compound	space group	system	method	remark	calculated smallest direct gap [eV]
SnSiO3	R-3	at the lattice parameters of ZnSiO3	r²SCAN-L	doubtful: a control may not isolate what it is meant to, or may not be quite as described	1.179